ordered K0.5Na1.5AgP [Pm, monoclinic]; HSE; calculated bandgap 1.32 eV